Computed values

1. Y₂Au₂MgSn (P3m1, No. 156): SCAN calculated band gap 0.00 eV
2. GeSiC2 (P-6m2), at 4 GPa: GLLB-SC calculated band gap 2.67 eV